Calculated properties

HSE06+D3 predicts that a 2D sheet of rhombohedral Cu2SnBr6 (space group R-3) (2 layers thick) has an E_vac − E_CBM of 5.05 eV.

r²SCAN predicts that the rhombohedral NaAcTe2 (11-20) surface (space group R-3m) (4.7 Å thick film) has an E_vac − E_CBM of 2.36 eV.

HSE predicts that the tetragonal AlNbO4 (1 0 0) surface (space group I4_1md) (9.7 Å thick film) has an E_vac − E_CBM of 4.94 eV.

r²SCAN predicts that the monoclinic ScAlO3 (0 1 0) surface (space group P2_1/m) (8.1 Å thick film) has an E_vac − E_CBM of 1.49 eV.